According to r2SCAN meta-GGA, PtRh₂Co [P4/mmm, tetragonal] has a mean interband ε2 from 800 to 2500 nm of 67.

At the r2SCAN meta-GGA level, Zn₄IrZr₅ [P4/mmm, tetragonal] shows a mean interband ε2 from 800 to 2500 nm of 34.

At the r2SCAN meta-GGA level, Au₆Y₅La [Cmmm, orthorhombic] shows a mean interband ε2 from 800 to 2500 nm of 31.

According to r2SCAN meta-GGA, AlPdCaSi₂ [I-4m2, tetragonal] has a mean interband ε2 from 800 to 2500 nm of 12.

According to r2SCAN meta-GGA, Ag₃MgSc₂ [P4/mmm, tetragonal] has a mean interband ε2 from 800 to 2500 nm of 25.

At the r2SCAN meta-GGA level, Cu₂PdTi [Pmmn, orthorhombic] shows a mean interband ε2 from 800 to 2500 nm of 31.

According to r2SCAN meta-GGA, Ni2Nb9S6 [P-62m] has a mean interband ε2 from 800 to 2500 nm of 30.

At the r2SCAN meta-GGA level, Al₂BaSi₂ [I4/mmm, tetragonal] shows a mean interband ε2 from 800 to 2500 nm of 9.6.

At the r2SCAN meta-GGA level, Bi₃Pd₁₂Zr [P4/mmm, tetragonal] shows a mean interband ε2 from 800 to 2500 nm of 37.

According to r2SCAN meta-GGA, InRh₄As₃ [Imm2, orthorhombic] has a mean interband ε2 from 800 to 2500 nm of 31.

At the r²SCAN+rVV10 level, NiAs-type ScTe shows a mean interband ε2 from 800 to 2500 nm of 19.

According to r2SCAN meta-GGA, Ni₂YTe₃ [P2₁/m, monoclinic] has a mean interband ε2 from 800 to 2500 nm of 21.

At the r2SCAN meta-GGA level, AuPt₄Ni [P4/mmm, tetragonal] shows a mean interband ε2 from 800 to 2500 nm of 57.

At the r2SCAN meta-GGA level, Ti₂Si₃ [Fmmm, orthorhombic] shows a mean interband ε2 from 800 to 2500 nm of 39.

At the r2SCAN meta-GGA level, IrRh₂Mo [Cmcm, orthorhombic] shows a mean interband ε2 from 800 to 2500 nm of 53.

According to r2SCAN meta-GGA, PtIrRh₂ [R-3m, rhombohedral] has a mean interband ε2 from 800 to 2500 nm of 93.